First-principles data

Q: What does PBEsol+U, on the structure from r²SCAN+U, of the electrons alone, at long wavelengths give for MnNbCl6 (P-31c)?
A: The optical birefringence is 0.197 and the refractive index is 1.874.

Task: estimate the isotropic Eliashberg theory in r²SCAN result for SmPd₂Al₃ (P6/mmm).
Answer: T$_c$ from the isotropic Eliashberg equations using r2SCAN with any SOC correction applied 0.4 K

Task: estimate the r²SCAN+rVV10 result for YSbSe$_3$ (Pnma) (remark: without LO-TO splitting).
Answer: highest-frequency Γ mode without LO–TO splitting 220 cm^-1

Q: What does HSE06 give for ZrAuIn (F$\bar{4}$3m)?
A: The HSE06 conduction-band complexity factor is 4.3, the m$_e$* (HSE06, lightest direction) is 0.40 mₑ, the largest principal electron effective mass (HSE06) is 0.40 mₑ, the HSE06 minimum direct CB1–CB2 splitting near the CBM is 1.2 eV, the assured N$_v$*K* for electrons (HSE06) is 4.3 and the assured HSE06 electron DOS effective mass is 1.05 mₑ.

Task: estimate the r²SCAN+rVV10 result for Sb$_2$I$_2$F$_{11}$ (C2).
Answer: ΔH$_f$ -2.12 eV per atom

Q: What does HSE06 give for MgCoF$_6$ (R$\bar{3}$)?
A: The calculated electronic band gap is 3.09 eV.

Q: What does r²SCAN+U give for Na$_3$Cu$_2$FeO$_6$ (C2/m)?
A: The crystal density is 4.70 g/cm³ and the formation energy with respect to competing phases is 30 meV/atom.

Q: What does r²SCAN+rVV10 give for YTaGe (P4/nmm)?
A: The total magnetic moment per atom is 0.22 μ_B/atom.

Task: estimate the r²SCAN result for Mg$_5$Ru (C2/m).
Answer: cell volume per atom 19.4 Å3/atom

Task: estimate the r²SCAN result for YCo$_2$B$_2$C (I4/mmm).
Answer: root-mean-square band velocity at E$_F$ 3.29 10⁵ m/s, a-axis plasma frequency 3.41 eV, ħω_p,b 3.41 eV and plasma frequency for light polarized along c 2.69 eV

Q: What does a photodiode's simulation (drift-diffusion, with HSE06's gap and AMSET on r²SCAN's bands) give for BaY$_2$Si$_3$O$_{10}$ (P2$_1$/m)?
A: The bandwidth-efficiency product (BEP) is 0.00 GHz and the quantum efficiency η at λ = 193 nm is 0.00 %.

Q: What does r²SCAN+rVV10 give for BaZn2O3 (Cmc21)?
A: The bulk modulus is 103 GPa.

Q: What does r²SCAN0 give for Ca$_2$Hf$_3$O$_8$ (C2/m)?
A: The electronic dielectric constant is 3.30, the lowest optical phonon frequency ω$_{opt}$(Γ) is 93 cm^-1 and the highest zone-centre phonon wavenumber with the longitudinal-optical (LO) correction is 696 cm^-1.

Task: estimate the r²SCAN+U result for GaV$_3$O$_9$ (C2/c).
Answer: crystal density 3.12 g/cm³ and formation energy with respect to competing phases 7 meV/atom

Task: estimate the r²SCAN result for a CaCdO$_2$(110) slab (P4/mmm).
Answer: surface formation energy 0.76 J/m^2

Task: estimate the perturbation theory (r²SCAN) result for ordered Mg$_{0.75}$Hg$_{0.25}$S (P$\bar{4}$3m).
Answer: ion-clamped dielectric constant passed to AMSET 4.6

Q: What does the Bethe-Salpeter equation for an X-ray absorption spectrum (on r²SCAN's bands) give for Ba$_2$HfS$_4$ (I4/mmm) (remark: at one of S's 2 sites)?
A: The S K-edge XANES first-peak cross section (BSE) is 0.12 Mb.

Q: What does r²SCAN give for tantalum oxyphosphate (P4/n)?
A: The electronic dielectric constant is 3.72, the lowest optical phonon frequency ω$_{opt}$(Γ) is 45 cm^-1 and the highest zone-centre phonon wavenumber with the longitudinal-optical (LO) correction is 1238 cm^-1.

Task: estimate the r²SCAN+U result for Ti$_2$V$_4$O$_9$ (P$\bar{3}$c1).
Answer: Λ$_{50}$ (r2SCAN+U phonon BTE, 300 K) 69.8 nm, four-phonon scattering fraction for heat-carrying modes at 300 K from the Boltzmann transport equation with r2SCAN+U 3.0 % and fraction of bulk lattice thermal conductivity retained at a grain size of 50 nm (300 K, r2SCAN+U) 45.6 %

Q: What does r²SCAN give for a BaY$_6$Mg$_2$O$_{12}$(11$\bar{2}$1) slab (P$\bar{6}$) (remark: perhaps lowered by a distortion)?
A: The surface formation energy is 0.98 J/m^2.

Q: What does AMSET in r²SCAN give for magnesium thiogallate (R$\bar{3}$m) (temperature: 300, carriers: electrons, doping: 19)?
A: The AMSET electron drift mobility at T = 300 K is 177 cm² V⁻¹ s⁻¹, the Seebeck coefficient calculated with AMSET at 300 K and an electron concentration of 10¹⁹ cm⁻³ is -137 μV/K and the AMSET-calculated power factor (PF) at 300 K, maximised over electron concentration is 4.8 μW/(cm K²).

Task: estimate the r²SCAN result for a Ta$_3$W(010) slab (Immm).
Answer: surface formation energy 2.82 J/m^2

Q: What does r²SCAN give for KCO$_2$N$_5$ (P2$_1$/c)?
A: The crystal density is 2.01 g/cm³, the formation energy with respect to competing phases is 636 meV/atom and the crystal binding energy relative to isolated atoms is 4.37 eV per atom.

Task: estimate the r²SCAN result for a La$_3$CoZn(001) slab (P2$_1$/m).
Answer: surface formation energy 0.63 J/m^2

Q: What does r²SCAN give for Co$_7$Ge (Pmm2)?
A: The ΔH$_f$ is 0.03 eV per atom.

Q: What does r²SCAN give for Zr3Cu2Tl2 (Cmmm)?
A: The cell volume per atom is 19.5 Å3/atom.

Task: estimate the r²SCAN result for Sn$_2$Te$_5$ (R$\bar{3}$m).
Answer: cell volume per atom 32.1 Å3/atom

Q: What does r²SCAN+rVV10 give for K$_6$ZnBi$_5$ (Pmmn)?
A: The mean linear thermal expansion coefficient at 300 K within the full quasi-harmonic approximation (r2SCAN) is 30.5 10⁻⁶/K, the degree of cancellation of the positive thermal expansivity contribution by negative-γ phonon modes at T = 300 K (r2SCAN meta-GGA) is 1 % and the isentropic pressure derivative of temperature (∂T/∂p)_S at 300 K (vdW-corrected r2SCAN) is 22.89 K/GPa.

Task: estimate the HSEsol, of the electrons alone, at long wavelengths result for K$_2$CuNbS$_4$ (Fddd).
Answer: optical birefringence 0.347 and refractive index 2.036

Task: estimate the HSEsol result for ordered MgSe$_{0.8}$S$_{0.2}$ (I$\bar{4}$m2).
Answer: ΔH$_f$ -1.44 eV per atom

Task: estimate the r²SCAN result for Zr$_4$Al$_2$S (C2/m).
Answer: shear modulus μ 56 GPa and Young modulus 146 GPa

Task: estimate the r²SCAN result for Zr$_2$Mo$_2$C$_3$ (C2/m).
Answer: ΔH$_f$ -0.62 eV per atom